Computed values

- phosphorus-doped oxide (PSG) with 1 P per 8 Si (Si32P4O74 cell), reaction Si-O + CH3OH → Si-OCH3 + H-O of one molecule with one Si-O bond, at one 1.61 Å bond picked as typical, with the attacked Si bonded to 4 O, and the leaving O to 2 Si at an angle of 162° to the bond: r²SCAN+rVV10 (remark: the glass is a bond-switching model) ZPE correction to the energy of the unreacted molecule next to the bond (relative to the free gas and bare glass) 0.05 eV, zero-point energy correction to the transition-state energy relative to the free gas and the empty glass 0.01 eV, ΔE_ZPE for the reaction (starting from the free gas and the empty glass) 0.07 eV